At the harmonic transition-state theory on rev-vdW-DF2 level, Al(CH3CH(CH2)CH3)Cl* and Cl* formation from Al(CH3CH(CH2)CH3)Cl2* on the RuAl(110) surface terminated by aluminum and ruthenium (remark: this method missed its lab check on barriers) shows a log₁₀ of the forward rate constant kf (s⁻¹) at 200 °C of 10.5, a log₁₀ of the forward rate constant kf (s⁻¹) at 300 °C of 10.9, a log₁₀ of the forward rate constant kf (s⁻¹) at 400 °C of 11.2, a 300 °C reverse rate constant per site at unit coverages, log10(k/s⁻¹) of 11.4 and a log10 of the reactive sticking probability at 300 °C of 0.0.
According to harmonic transition-state theory on rev-vdW-DF2, the reaction NiCl2* → NiCl* + Cl* on Ni-terminated δ-Ni2Si(100) (axes b < a < c) precovered with 5.7 Cl per nm² (1.05 nm² cell) (remark: this method missed its lab check on clean surfaces' barriers; an adsorbed state may be short-lived; it may split as it lands; the saddle has no imaginary mode on a rigid slab) has a log₁₀ of the forward rate constant kf (s⁻¹) at 200 °C of 4.8, a log₁₀ of the forward rate constant kf (s⁻¹) at 300 °C of 6.2 and a log₁₀ of the forward rate constant kf (s⁻¹) at 400 °C of 7.1.
At the harmonic transition-state theory on RPBE//rev-vdW-DF2 level, SiH4* → SiH3* + H* on Ru(0001) already carrying 11.8 × 10¹⁴ F adatoms/cm² (1.02 nm² cell) (remark: the barrier may be too high, as the path starts above the reactants' lowest state; the layer rearranges into a higher form than its reference, and a lower one may exist; a lower path, on which other bonds change too, may exist; the barrier may be too low, as DFT didn't follow the whole path) shows a log₁₀ of the forward rate constant kf (s⁻¹) at 200 °C of 0.7, a log₁₀ of the forward rate constant kf (s⁻¹) at 300 °C of 2.9 and a log₁₀ of the forward rate constant kf (s⁻¹) at 400 °C of 4.5.
According to harmonic transition-state theory on optB88-vdW//rev-vdW-DF2, the reaction Rh(EtCp)(CO)2* → Rh(cyclo[C(CHCH3)CHCHCHCH])(CO)2* + H* on Rh(111) precovered with 10.2 O per nm² (1.57 nm² cell) (remark: the same calculation in rev-vdW-DF2 missed its lab check on clean surfaces' barriers; the barrier may be far too high, as the path may not begin at the reactant's lowest pose; may be too fast, as any rise to the separated fragments isn't counted) has a log₁₀ of the forward rate constant kf (s⁻¹) at 200 °C of -0.9, a log₁₀ of the forward rate constant kf (s⁻¹) at 300 °C of 1.6, a log₁₀ of the forward rate constant kf (s⁻¹) at 400 °C of 3.4 and a log₁₀ of the reaction probability per gas-surface collision at 300 °C, without blocking by the layer of 0.0.